compound & space group & case & functional & result \\
\hline
rock-salt CdSe & - & Li on the Cd site, 25% Li-doped & r2SCAN & unit-cell parameter a 5.621 angstrom; average distance from the dopant site to its 6 nearest neighbors 2.810 angstrom; relative variation of the volume per atom -3.904 % \\
W5As4 & I4/m & - & PBEsol & D(E) averaged from about 0.2 eV below to about 0.2 eV above E_F 0.396 states/eV per atom; arithmetic mean of the Voigt and Reuss shear moduli 99.19 GPa; isotropic Young's modulus in the Voigt–Reuss–Hill (VRH) scheme 252.8 GPa; elastic constant C11 298.4 GPa; elastic constant C12 152.6 GPa; elastic constant C13 119.2 GPa \\
FePt4(1 1 0) & I4/m & 13.0 Å thick & HSE06 & net magnetic moment μ 1.08 μB/atom \\
pyrite-type SiN2 & - & - & evGW0@r2SCAN & computed max. energy gap near E_F 7.264 eV; computed E_LUMO − E_HOMO 7.264 eV \\
Mg6AuGa & I4/mmm & (100) surface, 12.3 Å film & PBEsol & vacuum work function 3.84 eV \\
MnCo2Al3 & P4/mmm & neutral Mn-on-Co antisite defect, 24-atom host supercell & PBEsol+DMFT & largest screened d-shell local moment in the paramagnetic phase 2.117 μ_B; max. d-shell μ_inst 2.661 μ_B \\
FeNi2O4 & Fd-3m & - & PET-OMat-S (machine-learned potential) & volume per atom 10.5 Å3/atom \\
CoCuAl2 & Fm-3m & (110) surface, 8.2 Å film & r2SCAN & D(E) averaged from about 0.2 eV below to about 0.2 eV above E_F 0.530 states/eV per atom \\